Computed values

We ran r2SCAN molecular dynamics on the recoil ejection of O from the surface of bare monoclinic ZrO2(-111) (kick 50° from the outward normal at a random open azimuth to the O atom, which has 2 O-Zr bonds to the surface and is outermost, 1.33 nm² cell at 0 K) (remark: not checked against measurements) and found that its estimated kinetic energy remaining in the outward motion of O once free of the surface, given a recoil of 16.78 eV is 0.17 eV, its estimated kinetic energy remaining in the outward motion of O once free of the surface, given a recoil of 18.59 eV is 0.91 eV and its estimated kinetic energy remaining in the outward motion of O once free of the surface, given a recoil of 20.99 eV is 1.89 eV.

We ran r2SCAN molecular dynamics on the recoil ejection of O from the surface of initially bare W(110), then modified (added O: 14.2 per nm²) (kick along the outward normal to the O atom, which has 3 O-W bonds to the surface and is outermost, 0.85 nm² cell at 0 K) (remark: not checked against measurements) and found that its estimated kinetic energy remaining in the outward motion of O once free of the surface, given a recoil of 7.217 eV is 0.24 eV and its estimated kinetic energy remaining in the outward motion of O once free of the surface, given a recoil of 9.764 eV is 2.84 eV.

We ran r2SCAN molecular dynamics on the recoil ejection of O from the surface of TiN(100) with 2 O substituted for each N at 11.2 per nm², from the bare surface (O atom 0.08 Å below the topmost atom, with 2 O-Ti bonds to the surface, recoil along the outward surface normal, 0.71 nm² cell, 0 K) (remark: not checked against measurements) and found that its estimated kinetic energy remaining in the outward motion of O once free of the surface, given a recoil of 11.31 eV is 0.16 eV and its estimated kinetic energy remaining in the outward motion of O once free of the surface, given a recoil of 13.15 eV is 2.60 eV.